SevenNet-0 (machine-learned potential) gives rhombohedral GaAlO3 (#155) (R32 configuration, 12% heteroatomic pairs) a volume per atom of 9 A^3/atom.

DFT (r2SCAN) predicts that Zn4S3Te (Cm) (-1% biaxial strain in the (001) plane) has a d_max from Zn to its first coordination shell of 2.571 Å and a strain along the (001) plane normal of 0.886 %.

PET-OMat-S (machine-learned potential) gives PtIrSi (F-43m) an E_f of -0.7 eV atom⁻¹.

DFT (r2SCAN) gives tetragonal CsKPb2Cl6 (#123) (remark: doubtful: it includes the strain energy of another functional's geometry) an E_f of -1.7 eV atom⁻¹.

rigid-ion Morse (force field) predicts that ilmenite-type MgSnO3 (#148) (external pressure of 5 GPa) has a volume per atom of 11 A^3/atom.

rVV10 gives trigonal MoSSe (#156) a lowest ω_opt(Γ) (< 0 if imaginary) of 135.1 1/cm.

HSE06@PBE predicts that monoclinic ordered Ge0.5625Si0.4375 (#6) ((100) biaxial strain, ε = +1.2%) has a theoretical minimum vertical band gap of 0.670 eV.

hybrid DFT (HSE06) predicts that rhombohedral BiAlO3 (#161) (in the BiRuO3 lattice) has a theoretical band gap Eg of 3.7 eV.

PBE0 predicts that Sc3GaO6 (R3) (at 10 GPa) has a theoretical band gap Eg of 6.9 eV.

DFT-PBEsol gives monoclinic WGe3O8 (#5) (remark: doubtful) a mh* (harmonic average over directions) of 7.447 m_e.

DFT-PBEsol gives trigonal HfTi2N3 (#164) ((11-20) biaxial strain, ε = +0.8%) a strain along the (11-20) plane normal of -0.494 %.

LAK gives orthorhombic Mo2IrCu (#25) an electronic DOS g(EF) of 0.645 states/eV per atom and an average Fermi velocity of 4.332 10⁵ m/s.

PET-MAD-S 1.6 (machine-learned potential) predicts that rhombohedral ordered Sn0.1Si0.9 (#160) has a C44 of 43.13 GPa, a νH of 0.248, a Vickers hardness HV from an empirical formula of 7.322 GPa, a polycrystalline P-wave velocity of 7.094 km/s, a polycrystalline shear wave velocity of 4.106 km/s and a ΘD (elastic) of 488.4 K.

PBE+D3 predicts that a two-dimensional (2D) nanosheet of ordered InSe0.5S0.5 (remark: doubtful) has an E_vac − E_VBM of 6.1 eV.

DFT-PBE predicts that a two-dimensional (2D) nanosheet of MoS2 has an electron affinity (EA) of 4.3 eV.

DFT (LDA) predicts that CePtSi2 (Cmcm) (+1% biaxial strain in the (100) plane) has a net spin moment of 0.1 μB/atom.